First-principles data

compound	case	theory	remark	result
silicon (100) surface, 2×1 dimer reconstruction, with one hydrogen atom on each dimer atom	3-hexyne adsorbed, supercell area of 1.18 nm²	transition-state theory on optB88-vdW//r2SCAN+rVV10	not checked against measurements	150 °C rate constant for desorption as the intact molecule, as log10(k/s⁻¹) 11.4; 250 °C rate constant for desorption as the intact molecule, as log10(k/s⁻¹) 12.4; 350 °C rate constant for desorption as the intact molecule, as log10(k/s⁻¹) 13.0
clean (0001) surface of ruthenium	(cyclopentadienyl)tris(dimethylamido)hafnium adsorbed on a full inhibitor layer of hexanethiol (bound by HexSH → C6H13S* + ½ H2; 5.7 per nm²), less one molecule per cell,, supercell area of 1.57 nm²	transition-state theory on optB88-vdW//r2SCAN+rVV10	not checked against measurements; with estimated vibrations	150 °C rate constant for desorption as the intact molecule, as log10(k/s⁻¹) 8.6; 250 °C rate constant for desorption as the intact molecule, as log10(k/s⁻¹) 10.7; 350 °C rate constant for desorption as the intact molecule, as log10(k/s⁻¹) 12.0
amorphous SiO2 with 4.1 OH per nm²	inhibitor layer of imidazole (bound by imidazole → imidazole*), 1.45 nm² cell, 0.7 molecules per nm²	transition-state theory on HSE06-D3(BJ)//r2SCAN+rVV10	r2SCAN+rVV10 missed its lab check on layers' densities and losses; one patch of a glass that a learned potential made; the slab has a lower form; this layer may not form	150 °C rate constant for desorption as the intact molecule, as log10(k/s⁻¹) 1.7; 250 °C rate constant for desorption as the intact molecule, as log10(k/s⁻¹) 4.7; 350 °C rate constant for desorption as the intact molecule, as log10(k/s⁻¹) 6.6; 450 °C rate constant for desorption as the intact molecule, as log10(k/s⁻¹) 8.0
dimerized (100) face of Si0.5Ge0.5 (2×1 reconstruction, every dimer atom singly Cl-terminated)	PCl3 adsorbed, supercell area of 1.22 nm²	transition-state theory on HSE06-D3(BJ)//r2SCAN+rVV10	not checked against measurements; one random arrangement of the alloy	150 °C rate constant for desorption as the intact molecule, as log10(k/s⁻¹) 12.6
β-Si3N4(0001) with 6.0 OH and 6.0 NH per nm², carrying the product of Mo(CO)6 → Mo(CO)5* + CO	H2 adsorbed, supercell area of 1.50 nm²	transition-state theory on rev-vdW-DF2//r2SCAN+rVV10	not checked against measurements; the slab has a lower form	450 °C rate constant for desorption as the intact molecule, as log10(k/s⁻¹) 13.1
bare W(110)	bis(tert-butylimido)bis(dimethylamido)molybdenum adsorbed on a full inhibitor layer of butylphosphonic acid (bound by BuPO3H2 → PC4H10O3* + ½ H2; 5.4 per nm²), 1.48 nm² cell	transition-state theory on r2SCAN+rVV10	not checked against measurements; the reference layer relaxed to a lower form; with estimated vibrations	150 °C rate constant for desorption as the intact molecule, as log10(k/s⁻¹) 12.4
non-crystalline Al2O3 with 7.2 surface OH groups per square nanometer	tetrakis(dimethylamido)molybdenum adsorbed on a full inhibitor layer of bis(dimethylamino)dimethylsilane (bound by SiMe2(NMe2)2 + H* → SiC4H12N* + C2H7N; 1.8 per nm²), supercell area of 1.11 nm²	transition-state theory on optB88-vdW//r2SCAN+rVV10	not checked against measurements; one patch of a glass that a learned potential made; the slab has a lower form; with estimated vibrations	150 °C rate constant for desorption as the intact molecule, as log10(k/s⁻¹) 9.9; 250 °C rate constant for desorption as the intact molecule, as log10(k/s⁻¹) 11.6; 350 °C rate constant for desorption as the intact molecule, as log10(k/s⁻¹) 12.7
bare Mo(110)	HfCl4 adsorbed on a full inhibitor layer of butanal (bound by butanal → C4H7O* + ½ H2; 5.9 per nm²), 1.54 nm² cell	transition-state theory on rev-vdW-DF2//r2SCAN+rVV10	not checked against measurements; with estimated vibrations	150 °C rate constant for desorption as the intact molecule, as log10(k/s⁻¹) 12.8
non-crystalline HfO2 with 6.7 surface OH groups per square nanometer	MoO2Cl2 adsorbed on a full inhibitor layer of ethanol (bound by EtOH + OH* → C2H5O* + H2O; 5.9 per nm²), supercell area of 1.19 nm²	transition-state theory on HSE06-D3(BJ)//r2SCAN+rVV10	not checked against measurements; one patch of a glass that a learned potential made; with estimated vibrations	250 °C rate constant for desorption as the intact molecule, as log10(k/s⁻¹) 10.7; 400 °C rate constant for desorption as the intact molecule, as log10(k/s⁻¹) 12.0; 550 °C rate constant for desorption as the intact molecule, as log10(k/s⁻¹) 12.8
non-crystalline InGaZnO4 with 6.9 surface OH groups per square nanometer	MoO2Cl2 adsorbed on a full inhibitor layer of aniline (bound by aniline + OH* → C6H6N* + H2O; 4.3 per nm²), supercell area of 1.16 nm²	transition-state theory on rev-vdW-DF2//r2SCAN+rVV10	not checked against measurements; one patch of a glass that a learned potential made; the slab has a lower form; with estimated vibrations	250 °C rate constant for desorption as the intact molecule, as log10(k/s⁻¹) 13.0
clean (100) surface of TiN	tricarbonyl(cycloheptatriene)molybdenum adsorbed on a full inhibitor layer of butanethiol (bound by BuSH → C4H9S* + ½ H2; 5.6 per nm²), less one molecule per cell,, supercell area of 1.78 nm²	transition-state theory on optB88-vdW//r2SCAN+rVV10	not checked against measurements; the reference layer relaxed to a lower form; with estimated vibrations	150 °C rate constant for desorption as the intact molecule, as log10(k/s⁻¹) 10.5; 250 °C rate constant for desorption as the intact molecule, as log10(k/s⁻¹) 12.0; 350 °C rate constant for desorption as the intact molecule, as log10(k/s⁻¹) 12.9